Calculated properties

HSE03 gives Al2 Cu1 Rh1 in P4/mmm a cell volume per atom of 13 Å^3/atom. PBEsol predicts that ordered Cs0.5Rb0.5CaBi in P4mm has a cell volume per atom of 43 Å^3/atom. r2SCAN+rVV10 gives B3 Ti1 in C2/m a cell volume per atom of 8 Å^3/atom. r2SCAN gives Na2Ga2O2SSe in Pm (-2% biaxial strain in the (001) plane) a cell volume per atom of 19 Å^3/atom. LDA gives Ag1 In2 Sn1 Sr1 in I4mm a cell volume per atom of 25 Å^3/atom. HSE06 predicts that Ag1 Al1 Cu1 in P-3m1 has a cell volume per atom of 15 Å^3/atom. CHGNet 0.3.0 (machine-learned potential) predicts that ordered Ta0.5Nb0.5PtPd4 in C2/m (under uniaxial strain of +4.5% in the [100] direction) has a cell volume per atom of 16 Å^3/atom. HSE06 gives RhCu3 in P-6m2 a cell volume per atom of 13 Å^3/atom.